r2SCAN on HSE06 geometries predicts that the (Hf_{Al}–S_{N}) defect complex in wurtzite AlN (charge +1, spin 1/2, about Cs symmetry, nucleus: Al with 3 N at 1.85 to 1.86 Å and 1 S at 2.21 Å, 3.75 Å from the atom with the most spin, mean of 2 alike) (remark: the isotropic part lacks core polarization) has an isotropic hyperfine parameter a for ²⁷Al of 10.7 MHz and a ²⁷Al dipolar hyperfine coupling b (A_∥ = a_iso + 2b) of 1.21 MHz. DD-PBE0 on HSE06 geometries predicts that the (Ca_{Al}–Ge_{Al}) defect complex in α-Al₂O₃ (charge +1, spin 1/2, about C1 symmetry, nucleus: Al with 6 O at 1.80 to 2.01 Å, 1.99 Å from the atom with the most spin) (remark: the isotropic part lacks core polarization) has an isotropic hyperfine parameter a for ²⁷Al of -16.4 MHz and a ²⁷Al dipolar hyperfine coupling b (A_∥ = a_iso + 2b) of 0.51 MHz.